Simulation summary

Within r2SCAN, a Zn atom (bonded to 4 O; 3.18 Å from the defect) at interstitial H (charge -1; as a hydroxyl; nearest metals Ga at 2.5 Å, Zn at 2.5 Å, Ga at 2.9 Å, Zn at 2.9 Å and Zn at 3.2 Å) in low-density a-InGaZnO4 (ρ = 4.75 g/cm³) (remark: not checked against measurements; a learned potential made the glass; metals trap two of the electrons, and in HSE06 such forms are almost never as stable as charge +1; includes a lasting rearrangement of the glass; without the cell's charged background, about 0.2 eV higher per unit of positive charge; with the core hole its sign may differ) is found to have an initial-state Zn 1s binding-energy shift (relative to its element's mean in the defect-free film) of 0.18 eV and an initial-state Zn 1s binding-energy shift (relative to the same atom without the defect) of -0.09 eV.